DFT results

Within DD-r2SCANH, tetragonal niobium(V) fluoride [P4/n, tetragonal] (under 3 GPa) is found to have a theoretical E_gap of 9.70 eV.
Within r2SCAN+D3(BJ), trigonal ZrTaSe2Te2 [P-3m1, trigonal] is found to have a cell volume per atom of 26.1 Å^3/atom.
hexagonal NaTaO2 [P63/mmc, hexagonal] was studied in HSE06, where its theoretical minimum vertical band gap equals 2.374 eV and its direction-averaged hole mass m_h (harmonic mean) equals 0.629 m₀.
Within PBEsol+DMFT, tetragonal TaFeRh6 [P4/mmm, tetragonal] is found to have a maximum PM-phase persistent d-shell moment of 2.664 μ_B and an instantaneous d-shell moment (maximum over sites) of 2.886 μ_B.
cubic NbRu7 [Fm-3m, cubic] was studied in r2SCAN, where its cell volume per atom equals 14.1 Å^3/atom.
Within CHGNet 0.3.0+D3(BJ) (machine-learned potential), beta-gallium monosulfide [P63/mmc, hexagonal] (uniaxial strain ∥ [11-20]: +1.5%, transverse dimensions constant) is found to have an E_strain of 1.465 meV per atom and an axial stress under uniaxial loading (tensile positive) of 1.322 GPa.
Hf2SnSe6 [P-31m] was studied in HSE06+D3(BJ), where its theoretical E_gap equals 0.59 eV.
Within r2SCAN, tetragonal Sr2AgBi [P4/mmm, tetragonal] (input structure: variant 1 in space group P4/mmm) is found to have a theoretical E_gap of 0.00 eV.
Within HSE06, monoclinic BaTa2Se2S4 [Cm, monoclinic] (under 1 GPa) is found to have a d_max from Ta to its first coordination shell of 2.827 angstrom and a relative change in volume ΔV/V_0 of -2.283 %.
rhombohedral Ta4WSSe9 [R3m, rhombohedral] was studied in N12, where its density of states N(E) averaged over approximately E_F ± 0.4 eV equals 0.530 states/eV per atom.
Within CAM-B3LYP, monoclinic Mn2GeCl6 [C2/m, monoclinic] (FM configuration) is found to have a max. atomic spin moment m_s of 4.540 μ_B.
Within rev-vdW-DF2, rhombohedral MnIr3O8 [R-3m, rhombohedral] (uniaxial strain ∥ [11-20]: -1%) is found to have a cell volume per atom of 11.7 Å^3/atom.
Within r2SCAN, cubic VRu2Zn [Fm-3m, cubic] is found to have an enthalpy of formation of -0.29 eV per atom.
La4Pd3Rh [P-1] (+1% biaxial strain in the (001) plane) was studied in MACE-MPA-0 (machine-learned potential), where its cell volume per atom equals 25.8 Å^3/atom.
tetragonal vanadium(III) nitride [I41md, tetragonal] was studied in GAM, where its G_VRH equals 261.4 GPa, its Young's modulus (Voigt–Reuss–Hill average) equals 612.4 GPa, its elastic stiffness coefficient c11 equals 729.2 GPa, its elastic stiffness coefficient c12 equals 118.7 GPa, its elastic stiffness coefficient c13 equals 123.1 GPa and its elastic stiffness coefficient c33 equals 614.4 GPa. Experimentally, VN (NaCl type, Fm-3m) has a shear modulus of 142 GPa. Experimentally, VN (cubic, Fm-3m) has a Young's modulus of 380 GPa (298 K).
Ba2GdSbO6 [Fm-3m] was studied in r2SCAN, where its cell volume per atom equals 15.3 Å^3/atom.
Sc4RuCo2Zn [R-3m] was studied in PBEsol+DMFT, where its maximum PM-phase persistent d-shell moment equals 0.232 μ_B, its instantaneous d-shell moment (maximum over sites) equals 1.447 μ_B and its quasiparticle mass enhancement factor m*/m_b equals 1.236.
Within PBEsol, orthorhombic OsRhPtNi [Pmmm, orthorhombic] (keeping the FeRhPtNi lattice) is found to have a density of states N(E) averaged over approximately E_F ± 0.2 eV of 1.423 states/eV per atom, a mean magnitude of the group velocity on the Fermi surface of 3.101 10⁵ m/s and a max. atomic spin moment m_s of 0.000 μ_B.
Within HSE06, cubic Ba2SrUO6 [Fm-3m, cubic] is found to have a length of lattice vector a of 8.891 angstrom, a density of 6.581 g cm⁻³ and an average nearest-neighbour interatomic distance of 2.309 angstrom. As measured, it has a = 8.84 Å (cubic ordered perovskite, cubic or slightly distorted cubic).
hexagonal NiAuPd3Al [P-6m2, hexagonal] was studied in optPBE-vdW, where its cell volume per atom equals 15.3 Å^3/atom.
Within r2SCAN+rVV10, TiNbSe2Te2 [P3m1] is found to have a density of states N(E) averaged over approximately E_F ± 0.2 eV of 0.571 states/eV per atom.
Within r2SCAN+SOC, hexagonal Ag2B [P63/mmc, hexagonal] is found to have a theoretical E_gap of 0.00 eV.
Within HSE06, double perovskite tricalcium tungstate (+1% biaxial strain parallel to (100)) is found to have a d_max from W to its first coordination shell of 1.934 angstrom and a strain along the (100) plane normal of -0.712 %.
Within B1WC, cubic LiSrHfNbO6 [F-43m, cubic] is found to have a theoretical E_gap of 3.90 eV.
Within LDA, triclinic CH8N4O4S [P-1, triclinic] (under 1 GPa) is found to have a theoretical minimum vertical band gap of 5.311 eV.
orthorhombic TiPt3Al5 [Imm2, orthorhombic] was studied in r2SCAN, where its d_max from Ti to its first coordination shell equals 2.569 angstrom.
Within GFN1-xTB (tight binding), monoclinic Pb3SnTe4 [C2/m, monoclinic] is found to have a cell volume per atom of 28.8 Å^3/atom.
rhombohedral Cd5Mg2Te7 [R3m, rhombohedral] was studied in MACE-MPA-0 (machine-learned potential), where its enthalpy of formation equals -0.61 eV per atom.
Within LDA, trigonal Na3ClBr2 [P-3m1, trigonal] is found to have a Debye temperature from elastic constants of 256.1 K.
tetragonal Y4InS3 [I4/mmm, tetragonal] was studied in HSEsol, where its bulk modulus B equals 85 GPa.
Within LDA, cubic Li2ScRuO6 [Fm-3m, cubic] is found to have a density of states N(E) averaged over approximately E_F ± 0.2 eV of 0.298 states/eV per atom.
Within PET-OMat-S (machine-learned potential), SrCu3 [R-3m] is found to have an enthalpy of formation of -0.08 eV per atom.